WC run on B19 TiPd (space group Pmma) finished: DOS within ~0.2 eV of E_F = 1.183 states/eV per atom, Fermi-surface average of v_F = 2.935 10⁵ m/s